Computed values

We ran WC on TiGe2C3 (P63mc) (remark: doubtful: it includes the strain energy of another functional's geometry) and found that its heat of formation is 0.27 eV/atom.
When monoclinic Ag2ThAu2Se4 (C2/m) is calculated with DFT-PBEsol, the average DOS within approximately ±0.2 eV of the Fermi level is 0.093 states/eV per atom, the isotropic shear modulus μ (Hill approximation) is 11.16 GPa, the VRH Young's modulus is 31.62 GPa, the polycrystalline Poisson's ratio ν (Hill average) is 0.417, the longitudinal wave velocity of the polycrystalline aggregate is 2.819 km/s and the polycrystalline shear wave velocity is 1.063 km/s.
When hexagonal TiTaAl (P63/mmc) is calculated with DFT-PBEsol, the average DOS within approximately ±0.2 eV of the Fermi level is 0.409 states/eV per atom, the isotropic shear modulus μ (Hill approximation) is 90.62 GPa, the VRH Young's modulus is 227.9 GPa, the elastic stiffness constant C11 is 289.6 GPa, the elastic stiffness constant C12 is 106.6 GPa and the elastic stiffness constant C13 is 69.07 GPa.
We ran SOGGA on rhombohedral SnZrCl6 (R-3) and found that its average electron effective mass is 0.62 m₀.